Crystal, Symmetry, Theory, net spin moment [μ_B/atom]
cerium zirconium antimonide (CeZrSb), "I4/mmm, #139", DFT (r2SCAN), 0.00
ordered Ta₁.₅Nb₀.₅Se, "P4mm, #99", rev-vdW-DF2, 0.00
tantalum niobium selenide (TaNbSe), "P4/nmm, #129", r2SCAN+D4, 0.00
YMg6Zr, P4/mmm, r2SCAN+rVV10, 0.00